Calculated properties

- thermal ALD of Cu on Cu(111) from [CuCl]3, then Al(CH3)3, doses: 10 Pa for 2 s then 100 Pa for 10 s, with 5 s purges: a mean-field microkinetic model on r²SCAN+rVV10//rev-vdW-DF2 (worse than guessing on published processes) (remark: this model missed its lab check; growth may be false or begin too cold, as the functionals may put it too far downhill; saturation is unsure, as dense layers rebuild the surface; self-limited growth) net Cu growth per cycle (100 °C) 7.0 atoms/nm²